1. wurtzite GaN with 16.7% Ca and 8.33% Ta on the cation sublattice, zero stress, one Ga36Ca8Ta4N48 special quasirandom structure (SQS): r2SCAN (remark: not checked against measurements) kt^2 3.1 %
2. wurtzite AlN with B on 12.5% of the cation sites, stress-free, one quasi-random Al42B6N48 cell: PBEsol (remark: the same calculation in r2SCAN+rVV10 missed its lab check) kt^2 5.6 %
3. wurtzite AlN with 16.7% Be and 16.7% Zr on the cation sublattice, zero stress, one Al32Be8Zr8N48 special quasirandom structure (SQS): PBEsol (remark: the same calculation in r2SCAN+rVV10 missed its lab check) kt^2 13.1 %
4. w-AlN:(Ti,C) with Ti substituting 8.33% of cations and C substituting 8.33% of anions, zero stress, one Al44Ti4C4N44 special quasirandom structure (SQS): r2SCAN (remark: the same calculation in r2SCAN+rVV10 missed its lab check) kt^2 8.4 %
5. Sc-substituted wurtzite AlN (45.8% cation-site substitution), zero stress, one Al26Sc22N48 special quasirandom structure (SQS): r2SCAN (remark: the same calculation in r2SCAN+rVV10 missed its lab check; functionals disagree widely) kt^2 32.8 %
6. w-Al0.67Sc0.33N:(Si,C) with Si substituting 8.33% of cations and C substituting 8.33% of anions, zero stress, one Al28Sc16Si4C4N44 special quasirandom structure (SQS): PBEsol (remark: the same calculation in r2SCAN+rVV10 missed its lab check) kt^2 25.1 %
7. wurtzite AlN with 8.33% Zn and 8.33% Hf on the cation sublattice, (0001) layer biaxially strained by -1%, one Al40Zn4Hf4N48 quasirandom cell, no configurational averaging: PBEsol (remark: the same calculation in r2SCAN+rVV10 missed its lab check) kt^2 7.5 %
8. Sb-substituted wurtzite AlN (25% cation-site substitution), zero stress, one Al36Sb12N48 special quasirandom structure (SQS): HSE06 (remark: the same calculation in r2SCAN+rVV10 missed its lab check) kt^2 0.2 %
9. In-doped wurtzite AlN with In on 16.7% of cation sites, confined to alternate (0001) planes, Al40In8N48 supercell, zero stress: PBEsol (remark: the same calculation in r2SCAN+rVV10 missed its lab check) kt^2 5.6 %
10. wurtzite Al0.75Sc0.25N with Lu on 8.33% of the cation sites, stress-free, one quasi-random Al32Sc12Lu4N48 cell: r2SCAN+rVV10 (remark: this method missed its lab check) kt^2 18.5 %
11. Ga-substituted wurtzite Al0.67Sc0.33N (8.33% cation-site substitution), (0001) layer biaxially strained by -3%, one Al28Sc16Ga4N48 quasirandom cell, no configurational averaging: r2SCAN (remark: the same calculation in r2SCAN+rVV10 missed its lab check) kt^2 5.7 %
12. Hf-doped wurtzite GaN with Hf on 6.25% of cation sites and charge-compensating vacancies on 2.08% of cation sites, zero stress, one Ga44Hf3N48 special quasirandom structure (SQS): LDA (remark: not checked against measurements) kt^2 2.4 %